Simulation summary

We ran GGA-PBE on ordered TaAs0.5P0.5 (space group Imm2, No. 44) ([100] axis strained uniaxially by +1.5%) and found that its longest distance from As to its first shell of neighbours is 2.623 Å and its mean transverse strain is -0.464 %.
We ran PET-OMat-S+D3(BJ) (machine-learned potential) on Be2PI (space group P3m1, No. 156) and found that its volume is 19.6 Å³/atom.
We ran PET-OMat-S (machine-learned potential) on SrFePt (space group Imma, No. 74) ([100] axis strained uniaxially by +2.4%) and found that its energy relative to the unstrained cell is 3.666 meV/atom and its uniaxial stress, positive in tension is 2.370 GPa.
When MnCoC2O6 (space group R-3, No. 148) is calculated with GGA-PBE, the formation energy is -1.30 eV/atom.
When ordered Hf0.5Zr0.5 (space group P-6m2, No. 187) (3 GPa) is calculated with GGA-PBE, the volume is 22.3 Å³/atom.
We ran GGA-PBE on NiAs-type MoN ([1-100] axis strained uniaxially by -2%) and found that its energy relative to the unstrained cell is 6.245 meV/atom and its uniaxial stress, positive in tension is -9.868 GPa.
We ran MACE-MPA-0 (machine-learned potential) on In3GaAl2N6 (space group Cm, No. 8) (biaxially strained by -1% in the (100) plane) and found that its volume is 13.2 Å³/atom.
When SnMoS2Se2 (space group P3m1, No. 156) (biaxially strained by -0.75% in the (0001) plane) is calculated with rVV10, the volume is 22.1 Å³/atom.
In experiments on GeO2 (P42/mnm), the band gap is 4.68 eV (rutile). When rutile GeO2 (input structure in space group 58, Pnnm) is calculated with GGA-PBE, the computed band gap is 1.20 eV.
We ran GGA-PBEsol on KLiMoCl6 (space group F-43m, No. 216) and found that its magnetic moment is 0.22 μB/atom.
We ran r²SCAN on ordered In0.6Ga0.4Sb (space group Cm, No. 8) (uniaxial strain ∥ [100]: +2.4%, transverse dimensions constant) and found that its computed band gap is 0.00 eV.
When a 2D slab of GeSb2SeTe3 (biaxial in-plane strain ε = +1%) is calculated with GGA-PBEsol, the energy relative to the unstrained cell is 1.487 meV/atom and the mean in-plane stress, positive in tension is 1.139 N/m.